We ran DFT-r2SCAN on CaAg2Zn10 (#69) and found that its ε2 at 3 eV excluding the intraband (Drude) term is 9.9 and its ε2 at 5 eV excluding the intraband (Drude) term is 3.7.
We ran DFT-r2SCAN on La6CuAg5 (#65) and found that its ε2 at 0.5 eV excluding the intraband (Drude) term is 37, its ε2 at 0.75 eV excluding the intraband (Drude) term is 28, its ε2 at 1 eV excluding the intraband (Drude) term is 21, its ε2 at 1.25 eV excluding the intraband (Drude) term is 18, its ε2 at 1.5 eV excluding the intraband (Drude) term is 15 and its ε2 at 2 eV excluding the intraband (Drude) term is 12.
We ran DFT-r2SCAN on La2RuAgZn (#11) and found that its ε2 at 3 eV excluding the intraband (Drude) term is 13 and its ε2 at 5 eV excluding the intraband (Drude) term is 5.9.
When Ba2AgSn6 (#164) is calculated with DFT-r2SCAN, the ε2 at 3 eV excluding the intraband (Drude) term is 14 and the ε2 at 5 eV excluding the intraband (Drude) term is 5.2.
When ScTaRh6 (Fm-3m) is calculated with DFT-r2SCAN, the ε2 at 3 eV excluding the intraband (Drude) term is 25 and the ε2 at 5 eV excluding the intraband (Drude) term is 9.7.
When FeCo5 (#164) is calculated with DFT-r2SCAN, the ε2 at 0.5 eV excluding the intraband (Drude) term is 51, the ε2 at 0.75 eV excluding the intraband (Drude) term is 27, the ε2 at 1 eV excluding the intraband (Drude) term is 18, the ε2 at 1.25 eV excluding the intraband (Drude) term is 9.0, the ε2 at 1.5 eV excluding the intraband (Drude) term is 7.3 and the ε2 at 2 eV excluding the intraband (Drude) term is 12.
When Mg8Sb (#139) is calculated with DFT-r2SCAN, the ε2 at 0.5 eV excluding the intraband (Drude) term is 168, the ε2 at 0.75 eV excluding the intraband (Drude) term is 81, the ε2 at 1 eV excluding the intraband (Drude) term is 53, the ε2 at 1.25 eV excluding the intraband (Drude) term is 33, the ε2 at 1.5 eV excluding the intraband (Drude) term is 22 and the ε2 at 2 eV excluding the intraband (Drude) term is 12.
When Pr3Ni6Si2 (#229) is calculated with DFT-r2SCAN, the ε2 at 3 eV excluding the intraband (Drude) term is 14 and the ε2 at 5 eV excluding the intraband (Drude) term is 6.5.
When Nb2CuGa (#123) is calculated with DFT-r2SCAN, the ε2 at 0.5 eV excluding the intraband (Drude) term is 63, the ε2 at 0.75 eV excluding the intraband (Drude) term is 45, the ε2 at 1 eV excluding the intraband (Drude) term is 27, the ε2 at 1.25 eV excluding the intraband (Drude) term is 22, the ε2 at 1.5 eV excluding the intraband (Drude) term is 20 and the ε2 at 2 eV excluding the intraband (Drude) term is 19.
We ran DFT-r2SCAN on Zr2Ti (#63) and found that its ε2 at 3 eV excluding the intraband (Drude) term is 16 and its ε2 at 5 eV excluding the intraband (Drude) term is 8.2.
When Ba2Pt4ZnSb3 (P-4m2) is calculated with DFT-r2SCAN, the ε2 at 0.5 eV excluding the intraband (Drude) term is 40, the ε2 at 0.75 eV excluding the intraband (Drude) term is 22, the ε2 at 1 eV excluding the intraband (Drude) term is 15, the ε2 at 1.25 eV excluding the intraband (Drude) term is 19, the ε2 at 1.5 eV excluding the intraband (Drude) term is 18 and the ε2 at 2 eV excluding the intraband (Drude) term is 17.
We ran DFT-r2SCAN on LaZrCo (#129) and found that its ε2 at 3 eV excluding the intraband (Drude) term is 19 and its ε2 at 5 eV excluding the intraband (Drude) term is 8.1.
When HfVAl2 (#123) is calculated with DFT-r2SCAN, the ε2 at 0.5 eV excluding the intraband (Drude) term is 48, the ε2 at 0.75 eV excluding the intraband (Drude) term is 37, the ε2 at 1 eV excluding the intraband (Drude) term is 41, the ε2 at 1.25 eV excluding the intraband (Drude) term is 37, the ε2 at 1.5 eV excluding the intraband (Drude) term is 27 and the ε2 at 2 eV excluding the intraband (Drude) term is 21.
When Fe2MnAl (Immm) is calculated with DFT-r2SCAN, the ε2 at 3 eV excluding the intraband (Drude) term is 15 and the ε2 at 5 eV excluding the intraband (Drude) term is 7.3.
We ran r2SCAN+rVV10 on Y8Ge3AsTe4 (#166) and found that its ε2 at 3 eV excluding the intraband (Drude) term is 8.6 and its ε2 at 5 eV excluding the intraband (Drude) term is 10.
When Rb2Mg5Tl3 (I4/mmm) is calculated with DFT-r2SCAN, the ε2 at 0.5 eV excluding the intraband (Drude) term is 28, the ε2 at 0.75 eV excluding the intraband (Drude) term is 13, the ε2 at 1 eV excluding the intraband (Drude) term is 19, the ε2 at 1.25 eV excluding the intraband (Drude) term is 21, the ε2 at 1.5 eV excluding the intraband (Drude) term is 21 and the ε2 at 2 eV excluding the intraband (Drude) term is 21.
We ran DFT-r2SCAN on Sr2GaSn6 (#38) and found that its ε2 at 3 eV excluding the intraband (Drude) term is 13 and its ε2 at 5 eV excluding the intraband (Drude) term is 5.1.
When Sr4Mg6F19 (#197) is calculated with DFT-r2SCAN, the ε2 at 3 eV excluding the intraband (Drude) term is 0.12 and the ε2 at 5 eV excluding the intraband (Drude) term is 0.01.
When NbMoGaC (#164) is calculated with DFT-r2SCAN, the ε2 at 0.5 eV excluding the intraband (Drude) term is 38, the ε2 at 0.75 eV excluding the intraband (Drude) term is 36, the ε2 at 1 eV excluding the intraband (Drude) term is 25, the ε2 at 1.25 eV excluding the intraband (Drude) term is 32, the ε2 at 1.5 eV excluding the intraband (Drude) term is 21 and the ε2 at 2 eV excluding the intraband (Drude) term is 15.
When YGe3 (#63) is calculated with DFT-r2SCAN, the ε2 at 0.5 eV excluding the intraband (Drude) term is 66, the ε2 at 0.75 eV excluding the intraband (Drude) term is 44, the ε2 at 1 eV excluding the intraband (Drude) term is 44, the ε2 at 1.25 eV excluding the intraband (Drude) term is 39, the ε2 at 1.5 eV excluding the intraband (Drude) term is 28 and the ε2 at 2 eV excluding the intraband (Drude) term is 19.
We ran DFT-r2SCAN on LaPdAu3 (#11) and found that its ε2 at 0.5 eV excluding the intraband (Drude) term is 70, its ε2 at 0.75 eV excluding the intraband (Drude) term is 55, its ε2 at 1 eV excluding the intraband (Drude) term is 38, its ε2 at 1.25 eV excluding the intraband (Drude) term is 26, its ε2 at 1.5 eV excluding the intraband (Drude) term is 18 and its ε2 at 2 eV excluding the intraband (Drude) term is 14.
When La4SiAsTe2 (P2/m) is calculated with r2SCAN+rVV10, the ε2 at 3 eV excluding the intraband (Drude) term is 8.3 and the ε2 at 5 eV excluding the intraband (Drude) term is 8.9.
We ran DFT-r2SCAN on LaMgAuGe2 (#119) and found that its ε2 at 0.5 eV excluding the intraband (Drude) term is 38, its ε2 at 0.75 eV excluding the intraband (Drude) term is 23, its ε2 at 1 eV excluding the intraband (Drude) term is 22, its ε2 at 1.25 eV excluding the intraband (Drude) term is 15, its ε2 at 1.5 eV excluding the intraband (Drude) term is 18 and its ε2 at 2 eV excluding the intraband (Drude) term is 18.
We ran DFT-r2SCAN on Sc2CuGa3 (#25) and found that its ε2 at 3 eV excluding the intraband (Drude) term is 14 and its ε2 at 5 eV excluding the intraband (Drude) term is 12.
When Ca3Pd3TlPb2 (Amm2) is calculated with DFT-r2SCAN, the ε2 at 0.5 eV excluding the intraband (Drude) term is 62, the ε2 at 0.75 eV excluding the intraband (Drude) term is 48, the ε2 at 1 eV excluding the intraband (Drude) term is 36, the ε2 at 1.25 eV excluding the intraband (Drude) term is 31, the ε2 at 1.5 eV excluding the intraband (Drude) term is 24 and the ε2 at 2 eV excluding the intraband (Drude) term is 17.
We ran DFT-r2SCAN on La2Pd3AuAl4 (P-4m2) and found that its ε2 at 3 eV excluding the intraband (Drude) term is 4.8 and its ε2 at 5 eV excluding the intraband (Drude) term is 6.5.
We ran DFT-r2SCAN on Ti2TaZn (#123) and found that its ε2 at 0.5 eV excluding the intraband (Drude) term is 50, its ε2 at 0.75 eV excluding the intraband (Drude) term is 40, its ε2 at 1 eV excluding the intraband (Drude) term is 41, its ε2 at 1.25 eV excluding the intraband (Drude) term is 31, its ε2 at 1.5 eV excluding the intraband (Drude) term is 19 and its ε2 at 2 eV excluding the intraband (Drude) term is 21.
We ran DFT-r2SCAN on BaRhCu2 (#160) and found that its ε2 at 0.5 eV excluding the intraband (Drude) term is 20, its ε2 at 0.75 eV excluding the intraband (Drude) term is 19, its ε2 at 1 eV excluding the intraband (Drude) term is 18, its ε2 at 1.25 eV excluding the intraband (Drude) term is 15, its ε2 at 1.5 eV excluding the intraband (Drude) term is 13 and its ε2 at 2 eV excluding the intraband (Drude) term is 17.
When Cu2Au8Al (#12) is calculated with DFT-r2SCAN, the ε2 at 3 eV excluding the intraband (Drude) term is 8.3 and the ε2 at 5 eV excluding the intraband (Drude) term is 5.0.
When LiNi2Si (#225) is calculated with DFT-r2SCAN, the ε2 at 3 eV excluding the intraband (Drude) term is 6.7 and the ε2 at 5 eV excluding the intraband (Drude) term is 7.1.
When MgNi2As (#63) is calculated with DFT-r2SCAN, the ε2 at 0.5 eV excluding the intraband (Drude) term is 34, the ε2 at 0.75 eV excluding the intraband (Drude) term is 25, the ε2 at 1 eV excluding the intraband (Drude) term is 27, the ε2 at 1.25 eV excluding the intraband (Drude) term is 28, the ε2 at 1.5 eV excluding the intraband (Drude) term is 21 and the ε2 at 2 eV excluding the intraband (Drude) term is 15.
We ran r2SCAN+rVV10 on Sr3Sb2O (#63) and found that its ε2 at 0.5 eV excluding the intraband (Drude) term is 6.5, its ε2 at 0.75 eV excluding the intraband (Drude) term is 2.0, its ε2 at 1 eV excluding the intraband (Drude) term is 1.3, its ε2 at 1.25 eV excluding the intraband (Drude) term is 1.1, its ε2 at 1.5 eV excluding the intraband (Drude) term is 0.84 and its ε2 at 2 eV excluding the intraband (Drude) term is 0.69.